DFT results

r2SCAN ΔSCF on r2SCAN+rVV10 geometries run on adsorbate-free Rh(111), surface Rh atom (bonded to 9 Rh, and to Br of the adsorbate; level with the adsorbate-free surface's top heavy atom; one of 6 alike) beside reacted Br2 (split into 2 × Br (on Rh)), at a coverage of 1.01/nm² (remark: other products may be lower) finished: core-level Rh 3d5/2 binding energy (from the Fermi level, calibrated to one measured line) = 306.88 eV, core-level Rh 3d5/2 binding-energy shift (relative to the substrate's own line) = -0.34 eV, initial-state part of the Rh 3d5/2 shift (relative to the substrate's own line) = -0.40 eV, final-state (screening) part of the Rh 3d5/2 shift (relative to the substrate's own line) = 0.06 eV